Computed values

* unsupported (100) film of bct (P42/mnm) AlN, 6 cation layers thick, Miller indices referred to a 5.3 × 5.3 × 3.1 Å cell, 2×1 surface cell, 2 H2O adsorbed per 33 Å² cell on each surface: r²SCAN+rVV10 (remark: not checked against measurements; sensitive to the arrangement of H; the k-mesh can miss a band edge) electron affinity (from the bulk band edge, mean of both faces) 2.09 eV